Computed values

HSE06 predicts that Zn on Ba's site in rhombohedral BaTiO3 (R3m) has a nearest-neighbour Zn–O distance, charge state +4 of 1.97 Å, a displacement of Zn from the lattice site in charge state +4 of 1.18 Å, a nearest-neighbour Zn–O distance, charge state +3 of 2.05 Å, a displacement of Zn from the lattice site in charge state +3 of 1.07 Å, a nearest-neighbour Zn–O distance, charge state +2 of 2.03 Å and a displacement of Zn from the lattice site in charge state +2 of 0.89 Å.